Simulation summary

formula & space group & case & functional & remark & surface formation energy [J m-2] \\
\hline
Zn5S3Se2 & Imm2 & (100) facet, 7.7 Å film & Stillinger-Weber (force field) & - & 1.1 \\
CaPdBi intermetallic & Pnma & (100) facet, 3.7 Å film & GGA-PBEsol & - & 0.8 \\
Rh4NiIn5 intermetallic & P4/mmm & (101) facet, 9.2 Å film & r2SCAN+rVV10 & - & 2.1 \\
Cd2OSe & Pnma & (100) facet, 6.0 Å film & r2SCAN+D4 & doubtful: it includes the strain energy of another functional's geometry & 0.4 \\